Computed values

According to BLYP, a neutral Sn-on-Rh antisite (site 1 of 3) in Sr2Rh4Ga3Sn (P-4m2) (30-atom cell, from the pure elements) (remark: doubtful: it includes the strain energy of another functional's geometry) has a formation energy E_f of 2.44 eV.

According to PBEsol+DMFT, a neutral Lu vacancy (V_Lu) in tetragonal Cu2LuO4 (I41/a) (simulation box of 28 atoms) has a max. long-lived d moment (PM state) of 0.147 Bohr magnetons and a max. instantaneous d moment of 0.840 Bohr magnetons.